Computed values

* single gas-phase pair of neutral Fe and Cd atoms, zero of energy at infinitely separated atoms, lowest electronic state obtained: scalar-relativistic r2SCAN (remark: not checked against measurements) interatomic potential at 2.2 Å 0.232 eV, interatomic potential at 2.4 Å -0.200 eV, interatomic potential at 2.6 Å -0.325 eV